Calculated properties

With r²SCAN+D3(BJ), we obtain for a two-dimensional (2D) nanosheet of VSCl [C2/m] (1L nanosheet) an electron affinity of 5.14 eV.

With PBEsol, we obtain for Si incorporated on the As sublattice (site 2 of 2) in Ba₂GeAs₂ [P2₁/c] (substitution level 1/16) (remark: doubtful: the moment doesn't fit the electron count, so bands are partly filled on this k-mesh) a net spin moment of the cell of 0.803 μB and a largest spin moment on one atom of 0.104 μB.

With PET-MAD-S 1.6 (machine-learned potential), we obtain for monoclinic V₆C₅ [C2/m] (remark: without LO-TO splitting) a highest zone-center phonon frequency of 766 cm⁻¹.

Calculations on Ti₂Ru₃Ga(101̄0) [P3̄m1] (11.1 Å thick film) with r²SCAN+SOC (remark: doubtful: it includes the strain energy of another functional's geometry) yield a surface energy of 2.71 J/m².